Crystal	Symmetry	Functional	Result
MnV2(PO4)3	#15	r²SCAN+U	net magnetization 0.11 μB per atom
CsHgBr3	#221	r²SCAN+rVV10	average interband ε₂ between 800 and 2500 nm 0.71
BaMgH4	#63	r2SCAN meta-GGA	hole effective mass along c 0.53 m₀; hole effective mass along b 0.58 m₀; m*_h,a 0.76 m₀
MgHfPt4Zn2	P4/mmm	r2SCAN meta-GGA	volume-specific absorption cross-section σ_abs/V of a small sphere in H₂O (400–700 nm) 18 μm²/μm³; volume-specific absorption cross-section σ_abs/V of a small sphere in H₂O (700–1350 nm) 5.5 μm²/μm³
SrUO4	#57	r²SCAN shifted to the HSE06 gap with spin–orbit coupling	direct absorption onset at α = 1 μm⁻¹ 3.83 eV; theoretical absorption onset energy minus bandgap 0.29 eV; direct absorption onset at α = 10 μm⁻¹ 4.62 eV; α_direct at λ = 589 nm 0.00 per μm; ideal PCE at 0.5 μm absorber thickness (direct transitions only) 0.3 %
Y5Te5S2	C2/m	r²SCAN+rVV10	plasma energy 1.87 eV; square root of the mean-square Fermi velocity 4.98 ×10⁵ m/s; product of electrical resistivity ρ and carrier mean free path λ 72.7 ×10⁻¹⁶ Ω m²; smallest intraband plasma frequency 1.03 eV; ω_p,max 2.63 eV; ρλ along the most favorable axis 37.5 ×10⁻¹⁶ Ω m²
La3Rh8Au	#166	r2SCAN meta-GGA	reflectivity (450 nm) 58 %; reflectivity (550 nm) 62 %; reflectivity (633 nm) 66 %; reflectivity (650 nm) 67 %
Sc2MgAl	#123	r2SCAN meta-GGA	volume-specific absorption cross-section σ_abs/V of a small sphere in H₂O (400–700 nm) 19 μm²/μm³; volume-specific absorption cross-section σ_abs/V of a small sphere in H₂O (700–1350 nm) 4.1 μm²/μm³
ZrTi2PdO	#140	r2SCAN meta-GGA	stiffness coefficient c11 275 GPa; stiffness coefficient c12 140 GPa; stiffness coefficient c13 111 GPa; stiffness coefficient c33 278 GPa; stiffness coefficient c44 44.5 GPa; stiffness coefficient c66 87.7 GPa
CsSrCrO4	#11	r²SCAN+U	Sr NQCC (absolute value) 28.6 MHz; highest Sr NQR frequency 4.65 MHz; main component V_zz of the EFG tensor at Cr 7.82 ×10²¹ V/m²; quadrupole asymmetry parameter for chromium 0.10; Cr NQCC (absolute value) 28.4 MHz; highest Cr NQR frequency 14.2 MHz
LaY6Te8	#225	r²SCAN+rVV10	reflection dip wavelength λ_dip 660 nm; minimum reflectance of the dip 11 %
YSc2As	#63	r2SCAN meta-GGA	average volume of yttrium atoms by Bader partitioning 21.2 Å3; average volume of scandium atoms by Bader partitioning 19.8 Å3; average volume of arsenic atoms by Bader partitioning 32.8 Å3
Zn6Ga	#148	r2SCAN meta-GGA	distance between nearest zinc atoms 2.51 Å; shortest Zn–Ga bond length 2.78 Å
Cd(H2PO2)2	#15	r²SCAN+rVV10	G-modulus 9.0 GPa; modulus of elasticity in tension 24.2 GPa; transverse contraction ratio 0.34; mass density 3.13 g cm⁻³; bulk modulus 23.9 GPa; universal anisotropy 1.2
Rb2ZrBr2Cl4	I4/mmm	r²SCAN+rVV10	electron effective mass m_n* (density of states) 6.9 m₀; conduction-band effective DOS at 300 K 4.5e+20 cm⁻³; CB1–CB2 separation 0.00 eV; effective mass of holes 1.6 m₀; hole DOS effective mass 4.2 m₀; hole effective density of states (Nv) at 300 K 2.1e+20 cm⁻³
Sr8InBi5	#82	r²SCAN+rVV10	resistivity–mean free path product along the worst axis 118 ×10⁻¹⁶ Ω m²; current spin polarization 100 %